TaSi (P213, cubic); r2SCAN; colour parameter L*: 76; a*: -1; b*: 3; CIE 1976 a,b chroma: 4
ZrCu2As2 (P-3m1, trigonal); r2SCAN; colour parameter L*: 74; a*: -2; b*: -3; CIE 1976 a,b chroma: 4
Mg2NiCu (P4/mmm); r2SCAN; colour parameter L*: 83; a*: 2; b*: -4; CIE 1976 a,b chroma: 4
BaIr2GaB (I4mm, tetragonal); r2SCAN; colour parameter L*: 69; a*: 3; b*: 2; CIE 1976 a,b chroma: 3
tetragonal triuranium silicide; r2SCAN; colour parameter L*: 84; a*: 1; b*: 3; CIE 1976 a,b chroma: 3
La2Au2Bi (P4/mbm, tetragonal); r2SCAN+rVV10; colour parameter L*: 77; a*: 3; b*: 0.00; CIE 1976 a,b chroma: 3
Sr2Pt2Zn3 (C2/m); r2SCAN; colour parameter L*: 79; a*: 0.00; b*: 13; CIE 1976 a,b chroma: 13
Y3Pd12Al (P4/mmm, tetragonal); r2SCAN; colour parameter L*: 77; a*: -1; b*: -4; CIE 1976 a,b chroma: 4
LaRhGeF (P4/nmm, tetragonal); r2SCAN; colour parameter L*: 73; a*: 0.00; b*: 4; CIE 1976 a,b chroma: 4
YMg5Cu2 (Immm, orthorhombic); r2SCAN; colour parameter L*: 85; a*: 1; b*: 1; CIE 1976 a,b chroma: 1
Ca2RhIrSi2 (Ibam, orthorhombic); r2SCAN; colour parameter L*: 76; a*: -4; b*: 12; CIE 1976 a,b chroma: 13
Y3PdGe3 (C2/m, monoclinic); r2SCAN; colour parameter L*: 72; a*: -1; b*: 0.00; CIE 1976 a,b chroma: 1
MgPdP (P21/m); r2SCAN; colour parameter L*: 62; a*: 0.00; b*: -10; CIE 1976 a,b chroma: 10
AgZn3Ga4 (C2/m, monoclinic); r2SCAN; colour parameter L*: 94; a*: -1; b*: -1; CIE 1976 a,b chroma: 2
CaHf4Ir5 (P4/mmm, tetragonal); r2SCAN; colour parameter L*: 69; a*: 7; b*: 7; CIE 1976 a,b chroma: 10
Ca2AuIn (P4/mmm, tetragonal); r2SCAN; colour parameter L*: 79; a*: 5; b*: 11; CIE 1976 a,b chroma: 12
CaPdAlSi2 (I-4m2, tetragonal); r2SCAN; colour parameter L*: 72; a*: 2; b*: -4; CIE 1976 a,b chroma: 4
Y3Pd2 (P4/mbm, tetragonal); r2SCAN; colour parameter L*: 79; a*: -1; b*: 9; CIE 1976 a,b chroma: 9
HfNb5C4 (C2/m, monoclinic); r2SCAN; colour parameter L*: 76; a*: 1; b*: 4; CIE 1976 a,b chroma: 4
YbNi2B2C (I4/mmm); r2SCAN; colour parameter L*: 78; a*: 3; b*: 1; CIE 1976 a,b chroma: 4
YMg2Ag2 (P-3m1); r2SCAN; colour parameter L*: 79; a*: 1; b*: 4; CIE 1976 a,b chroma: 5
RhPdCuIn (F-43m, cubic); r2SCAN; colour parameter L*: 79; a*: -1; b*: 4; CIE 1976 a,b chroma: 4
Y2Ni2Si2C (C2/m, monoclinic); r2SCAN; colour parameter L*: 71; a*: 1; b*: 2; CIE 1976 a,b chroma: 2
Pd8GeBi2 (Immm, orthorhombic); r2SCAN; colour parameter L*: 79; a*: -1; b*: 8; CIE 1976 a,b chroma: 8